First-principles data

Hf2ZrTiN4 (space group C2/m), neutral Ti-on-Zr antisite, 32-atom cell by r2SCAN → density of states within about 0.4 eV of the Fermi level 0.380 states/eV per atom
Mg6CuSb (space group Amm2), Cd substituting for Mg (next to 2 Cu and 10 Mg), 4.17% Cd by LDA → density of states within about 0.4 eV of the Fermi level 0.345 states/eV per atom